Calculated properties

We ran CAM-B3LYP on CdPb₄STe₄ in R3̄m (under an applied pressure of 2 GPa) and found that its calculated band-gap energy is 2.9 eV.
We ran DFT-LDA on Au₂CrO₂ (gold chromium oxide) in P3̄m1 ((0001) plane strained biaxially by -0.5%) and found that its spin polarisation in the vicinity of the Fermi level is 86.14 % and its highest spin magnetic moment among all atomic sites is 2.485 μB.
When TaGa2Al3 in P-4m2 (on the lattice of HfGa2Al3) is calculated with HSE06 hybrid DFT, the min. optical phonon freq. at Γ (imag. as negative) is 93.91 cm^-1.
We ran r2SCAN meta-GGA on RbMg₄As₃ (rubidium magnesium arsenide) in P4/mmm (remark: without LO-TO splitting) and found that its highest optical phonon frequency at Γ is 317 cm^-1.